r2SCAN+rVV10 gives K2TlCl3 (space group Immm) a net magnetic moment of 0.00 μB/atom.

r2SCAN predicts that orthorhombic SrNbO3 has a centre of the filled O p states of -6.12 eV.

r2SCAN+rVV10 gives MgPtBr6 (space group Pnn2) a density of 5.36 g/cm³ and a cohesive energy of 2.94 eV/atom.

PBE predicts that LaOsIr3B4 (space group P2) has a formation energy of -0.53 eV/atom.

LDA gives Mn2Be3Ga (space group R-3m) a largest atomic moment of 1.45 μB, a magnetisation of 0.58 T, a size of the spin polarisation at Fermi level of 14 % and a lead of parallel spins over the best other order of 31 meV per magnetic atom.

r2SCAN+rVV10 predicts that CsVN2 (space group Fd-3m) has a mean linear thermal expansion at 300 K in the full quasi-harmonic approximation by r2SCAN of 1.5 10⁻⁶/K and a share of the positive part of the expansion at 300 K that modes with a negative Grüneisen parameter cancel, by r2SCAN of 67 %.

r2SCAN gives ScMg5Au4 (space group P4/m) a net magnetic moment of 0.00 μB/atom.

r2SCAN+U predicts that Cs3FeO4 (space group I222) (remark: the magnetic order is undecided) has a net magnetic moment of 0.00 μB/atom.

HSE06 gives PbPdBr6 (space group R-3) a computed least direct gap of 1.34 eV.

r2SCAN+U gives Li4FeO5 (space group I4/m) a net magnetic moment of 0.20 μB/atom.

r2SCAN+U gives NiFe4O8 (space group C2/m) a net magnetic moment of 0.00 μB/atom.

r2SCAN+rVV10 gives tetragonal TlInTe2 (space group I4/mcm) a computed least direct gap of 0.93 eV.

HSEsol predicts that half-Heusler NaMgP (space group F-43m) has a computed band gap of 2.35 eV.

HSE06 gives Ba2AgSb (space group Fm-3m) a computed least direct gap of 0.93 eV.

vdW-DF3-opt2 gives ordered P2Se2.5S0.5 (space group Cm) a density of 3.70 g/cm³ and an energy above competing phases of 40 meV/atom.

r2SCAN+U+rVV10 predicts that KFePO4 (space group Pmn21) has a volume of 15.1 Å³/atom.

DD-r2SCANH predicts that Li5TiP3 (space group Imm2) has a computed band gap of 2.17 eV.

PBE gives Tl2PdCl6 (space group Fm-3m) a volume of 28.1 Å³/atom.

HSE06 gives Li2CaSiO4 (space group I-42m) a computed band gap of 7.23 eV.

r2SCAN+U predicts that Fe4V3O13 (space group Cm) has a volume of 26.0 Å³/atom.

r2SCAN gives Mg4MoO3N2 (space group P6_3/mmc) a shear modulus of 162 GPa and a Young's modulus of 385 GPa.

r2SCAN+rVV10 predicts that CsScCl4 (space group P-62m) has a net magnetic moment of 0.00 μB/atom.

r2SCAN gives MgMnNiAl (space group F-43m) a volume of 14.0 Å³/atom.

r2SCAN predicts that CuCo2S3 (space group Cc) has a net magnetic moment of 0.01 μB/atom.